We ran r²SCAN on Ti substituting for Nb in LiNbTe2 (P63/mmc) (1 in 8) (remark: doubtful) and found that its net spin magnetization integrated over the cell is 0.224 Bohr magnetons and its maximum site-projected spin moment is 0.130 Bohr magnetons.
When CdAl4As4Se (11-20) (R3m) (film 6.1 angstroms in thickness) is calculated with GGA-PBEsol, the valence band maximum below the vacuum level is 5.37 eV.
We ran DFT-LDA on tin nickel sulfide (SnNi2S3) (P-3m1) (remark: doubtful) and found that its maximum site-projected spin moment is 0.000 Bohr magnetons.
When Ag incorporated on the Mg sublattice in magnesium platinum phosphide (MgPt5P) (P4/mmm) (1/4 substitution) is calculated with SOGGA, the energy of substitution is 2.89 eV.